Simulation summary

| Crystal | Space group | Case | Theory | Sn Mössbauer shift δ (w.r.t. CaSnO3 or SnO2) [mm/s] | Quadrupolar splitting for Sn [mm/s] | zz component of the Sn electric-field-gradient tensor in its principal axis system [×10²¹ V/m²] | Asymmetry parameter of the electric field gradient at Sn |
|---|---|---|---|---|---|---|---|
| SnLaTe | P4/nmm | 119Sn Mössbauer effect | r2SCAN+rVV10 | 2.22 | 2.03 | -24.5 | 0.00 |
| SnScBa2Se5 | Cmc21 | 119Sn Mössbauer effect | r2SCAN+rVV10 | 2.81 | 0.96 | -10.3 | 0.88 |